Simulation summary

diamond-cubic Ge (Fd-3m), V on Ge's site, charge -1, 2 unpaired electrons
functional: DFT-HSE06
remark: from a small supercell, whose images affect the defect strongly; one k-point may split these falsely by several percent
smallest eigenvalue of the on-site force-constant matrix of V: 11.6 eV/Å²
intermediate principal on-site spring constant k_mid of vanadium: 11.6 eV/Å²
largest eigenvalue of the on-site force-constant matrix of V: 12.4 eV/Å²

4H-SiC, vanadium substitutional on silicon, 4H polytype, quasi-cubic (k) Si site, charge +1
functional: DFT-r2SCAN
smallest eigenvalue of the on-site force-constant matrix of V: 24.6 eV/Å²
intermediate principal on-site spring constant k_mid of vanadium: 28.7 eV/Å²
largest eigenvalue of the on-site force-constant matrix of V: 28.7 eV/Å²

bixbyite In2O3 (Ia-3), V on In's site, C2-symmetric In site, charge +2
functional: DFT-HSE06
smallest eigenvalue of the on-site force-constant matrix of V: 27.2 eV/Å²
intermediate principal on-site spring constant k_mid of vanadium: 31.6 eV/Å²
largest eigenvalue of the on-site force-constant matrix of V: 35.0 eV/Å²

zinc-blende GeSi (F-43m), V on Si's site, ordered model, charge -1, 2 unpaired electrons
functional: DFT-PBEsol
remark: from a small supercell, whose images affect the defect strongly
on-site IFC of V (isotropic): 11.9 eV/Å²

Al1 As1, vanadium substitutional on aluminum, neutral, 2 unpaired electrons
functional: DFT-HSE06
on-site IFC of V (isotropic): 11.4 eV/Å²

Ga1 In1 O4 Zn1 (R3m), vanadium substitutional on indium, ordered model, charge +2
functional: DFT-PBEsol
remark: its small supercell probably lowers the symmetry
smallest eigenvalue of the on-site force-constant matrix of V: 18.0 eV/Å²
intermediate principal on-site spring constant k_mid of vanadium: 26.8 eV/Å²
largest eigenvalue of the on-site force-constant matrix of V: 26.8 eV/Å²

Mg1 O1, vanadium substitutional on magnesium, neutral, 3 unpaired electrons
functional: DFT-PBEsol
on-site IFC of V (isotropic): 17.2 eV/Å²

In1 P1, vanadium substitutional on indium, neutral, 2 unpaired electrons
functional: DFT-PBEsol
on-site IFC of V (isotropic): 11.8 eV/Å²